* wz-Al0.67Sc0.33N with a cation-site Lu concentration of 8.33%, cell and ions relaxed to zero stress, single Al28Sc16Lu4N48 SQS cell: r2SCAN+rVV10 density ρ 4.126 g/cm^3, effective IR-active phonon frequency for E ⊥ c 593 cm^-1, effective frequency of polar phonons polarized along c 468 cm^-1
* polar orthorhombic (Pca21) Hf0.5Zr0.5O2 with Y on 6.25% of the cation sites and Ta on 6.25% of the cation sites, (001) film at +2% biaxial strain, one quasi-random Hf14Zr14Y2Ta2O64 cell: r2SCAN+rVV10 density ρ 8.001 g/cm^3, effective IR-active phonon frequency 279 cm^-1
* solid Hf(C13H21)(Me)3 (C13H21 has SMILES CC(C)(C)c1cc[c-](C(C)(C)C)c1), molecular crystal, space group P21/c, 4 formula units per primitive cell: rev-vdW-DF2 density ρ 1.606 g/cm^3, length of the crystallographic unique axis 9.431 Å
* monoclinic (P21/c) ZrO2 with Zn on 3.12% of the cation sites and W on 3.12% of the cation sites, stress-free, one quasi-random Zr30ZnWO64 cell: r2SCAN+rVV10 density ρ 5.978 g/cm^3, effective IR-active phonon frequency 341 cm^-1
* tetragonal (P42/nmc) phase of Hf0.5Zr0.5O2 doped with Y on 6.25% of cation sites, with 1.56% of the O sites vacant for charge compensation, in-plane lattice fixed to the polar phase's (111) plane at +3% biaxial strain, most stable orientation of this phase, one Hf15Zr15Y2O63 special quasirandom structure: r2SCAN+rVV10 (remark: the tetragonal cell is distorted, and is tetragonal only on average) density ρ 7.871 g/cm^3, effective IR-active phonon frequency 215 cm^-1
* polar orthorhombic (Pca21) ZrO2 with Ti on 6.25% of the cation sites, (001) film at -1% biaxial strain, one quasi-random Zr30Ti2O64 cell: r2SCAN+rVV10 density ρ 6.038 g/cm^3, effective IR-active phonon frequency 305 cm^-1
* polar orthorhombic (Pca21) HfO2 with Ce on 6.25% of the cation sites, (111) film, in-plane biaxial strain +3%, a single quasi-random Hf30Ce2O64 configuration: r2SCAN+rVV10 density ρ 9.925 g/cm^3, effective IR-active phonon frequency 264 cm^-1
* solid Ga2(dmap)2(Me)4, hypothetical molecular crystal built by substitution in the In analogue's structure, P21/c, 4 f.u. in the primitive cell, crystallographic disorder replaced by an ordered arrangement: rev-vdW-DF2 density ρ 1.382 g/cm^3, length of the crystallographic unique axis 7.791 Å
* polar o-ZrO2 with 6.25% of the cations replaced by Gd and 1.56% of the O sites left vacant as compensation, (001) film, in-plane biaxial strain -2%, a single quasi-random Zr30Gd2O63 configuration: r2SCAN+rVV10 density ρ 6.289 g/cm^3, effective IR-active phonon frequency 275 cm^-1
* o-ZrO2 (Pca2₁, polar) with 1.56% of O sites vacant and uncompensated, Zr32O63 supercell, -2% biaxial strain in the (001) film plane: r2SCAN+rVV10 density ρ 6.185 g/cm^3, effective IR-active phonon frequency 327 cm^-1
* non-crystalline Cu65P35, from a melt-quench simulation: PBEsol (remark: a learned potential made the glass) density (ρ) 6.36 g/cm^3
* polar o-ZrO2 with 6.25% of the cations replaced by Ba and 3.12% of the O sites left vacant as compensation, (001) film, in-plane biaxial strain 0%, a single quasi-random Zr30Ba2O62 configuration: r2SCAN+rVV10 density ρ 6.012 g/cm^3, effective IR-active phonon frequency 291 cm^-1
* Pca2₁ HfO2, (011) thin film under 0% biaxial strain: r2SCAN+rVV10 density ρ 10.560 g/cm^3, effective IR-active phonon frequency 312 cm^-1
* am-Ti60Ni40, spin-unpolarized: RPBE on rescaled r2SCAN cells (remark: not checked against measurements; a learned potential made the glass) density (ρ) 5.79 g/cm^3
* wurtzite GaN with Sr on 25% of the cation sites and Hf on 25% of the cation sites, stress-free, one quasi-random Ga24Sr12Hf12N48 cell: r2SCAN+rVV10 density ρ 6.735 g/cm^3, effective IR-active phonon frequency for E ⊥ c 421 cm^-1, effective frequency of polar phonons polarized along c 367 cm^-1
* tetragonal (P42/nmc) phase of Hf0.5Zr0.5O2 doped with Ga on 6.25% of cation sites, with 1.56% of the O sites vacant for charge compensation, in-plane lattice fixed to the polar phase's (111) plane at -1% biaxial strain, most stable orientation of this phase, one Hf15Zr15Ga2O63 special quasirandom structure: r2SCAN+rVV10 (remark: the tetragonal cell is distorted, and is tetragonal only on average) density ρ 8.121 g/cm^3, effective IR-active phonon frequency 231 cm^-1
* Ge-doped monoclinic ZrO2 (P21/c) with 6.25% of cation sites substituted, in-plane lattice fixed to the polar phase's (001) plane at 0% biaxial strain, most stable orientation of this phase, one Zr30Ge2O64 special quasirandom structure: r2SCAN+rVV10 density ρ 5.822 g/cm^3, effective IR-active phonon frequency 340 cm^-1
* ZrAl in Cmcm, randomly placed Al vacancies, 6.2 per 100 lattice sites, or 12% of the Al sites: PBEsol density ρ 5.10 g/cm^3, ΔV/V0 vs. the defect-free crystal with equal site count (uncertainty ≥ 0.5 percentage points) -2.6 %
* monoclinic (P21/c) ZrO2 with La on 12.5% of the cation sites and compensating vacancies on 3.12% of the O sites, clamped to the polar phase's (001) plane at 0% biaxial strain, in its own lowest orientation, one quasi-random Zr28La4O62 cell: r2SCAN+rVV10 density ρ 5.897 g/cm^3, effective IR-active phonon frequency 325 cm^-1
* P42/nmc ZrO2 containing 3.12 cation% Gd, 3.12 cation% Ga and compensating vacancies on 1.56% of O sites, cell and ions relaxed to zero stress, single Zr30GdGaO63 SQS cell: r2SCAN+rVV10 density ρ 6.130 g/cm^3, effective IR-active phonon frequency 226 cm^-1
* tetragonal (P42/nmc) ZrO2 with La on 6.25% of the cation sites and compensating vacancies on 1.56% of the O sites, clamped to the polar phase's (111) plane at -3% biaxial strain, in its own lowest orientation, one quasi-random Zr30La2O63 cell: r2SCAN+rVV10 (remark: the tetragonal cell is distorted, and is tetragonal only on average) density ρ 5.960 g/cm^3, effective IR-active phonon frequency 226 cm^-1
* tetragonal polymorph of Hf0.5Zr0.5O2 (P42/nmc) with 12.5% of its cation sites taken by Lu and 12.5% by Ta, cell and ions relaxed to zero stress, single Hf12Zr12Lu4Ta4O64 SQS cell: r2SCAN+rVV10 density ρ 8.808 g/cm^3, effective IR-active phonon frequency 223 cm^-1
* Pr-doped m-HfO2 (P21/c), 12.5 cat% Pr, with 3.12% compensating O vacancies, cell and ions relaxed to zero stress, single Hf28Pr4O62 SQS cell: r2SCAN+rVV10 density ρ 9.585 g/cm^3, effective IR-active phonon frequency 325 cm^-1
* solid Ru(C7H7O)(C5H5) (C7H7O has SMILES CC([O-])=C1C=CC=C1), molecular crystal, space group P21/c, 4 formula units per primitive cell: rev-vdW-DF2 density ρ 1.872 g/cm^3, length of the crystallographic unique axis 13.473 Å
* solid Mn(SiCl3)(CO)5, molecular crystal, space group P21/c, 8 formula units per primitive cell: rev-vdW-DF2 density ρ 2.002 g/cm^3, length of the crystallographic unique axis 12.613 Å, Γ-point frequency of the lowest optical branch 22 cm^-1
* wurtzite AlN with Zn on 16.7% of the cation sites and Ti on 16.7% of the cation sites, (0001) film at +2% biaxial strain, one quasi-random Al32Zn8Ti8N48 cell: r2SCAN+rVV10 density ρ 3.792 g/cm^3, effective IR-active phonon frequency for E ⊥ c 584 cm^-1, effective frequency of polar phonons polarized along c 502 cm^-1
* solid Al6(C3H7N)6H6 (C3H7N has SMILES CC(C)[N-2]), molecular solid, space group: P-1, formula units per primitive cell: 4: rev-vdW-DF2 density ρ 1.173 g/cm^3
* monoclinic (P21/c) ZrO2 with Sc on 6.25% of the cation sites and Ta on 6.25% of the cation sites, stress-free, one quasi-random Zr28Sc2Ta2O64 cell: r2SCAN+rVV10 density ρ 6.024 g/cm^3, effective IR-active phonon frequency 348 cm^-1
* Ru2Si in Pnma, antisite disorder, long-range order parameter 0.74, where 1 is ordered and 0 random: PBEsol density ρ 9.78 g/cm^3, ΔV/V0 vs. the defect-free crystal with equal site count (uncertainty ≥ 0.5 percentage points) 1.3 %
* wurtzite AlN with In on 8.33% of the cation sites and Lu on 8.33% of the cation sites, stress-free, one quasi-random Al40In4Lu4N48 cell: r2SCAN+rVV10 density ρ 4.505 g/cm^3, effective IR-active phonon frequency for E ⊥ c 628 cm^-1, effective frequency of polar phonons polarized along c 565 cm^-1
* Nd-doped m-ZrO2 (P21/c), 18.8 cat% Nd, with 4.69% compensating O vacancies, cell and ions relaxed to zero stress, single Zr26Nd6O61 SQS cell: r2SCAN+rVV10 density ρ 5.987 g/cm^3, effective IR-active phonon frequency 312 cm^-1
* polar orthorhombic (Pca21) Hf0.5Zr0.5O2 with Ti on 6.25% of the cation sites, (001) film, in-plane biaxial strain +2%, a single quasi-random Hf15Zr15Ti2O64 configuration: r2SCAN+rVV10 density ρ 7.831 g/cm^3, effective IR-active phonon frequency 279 cm^-1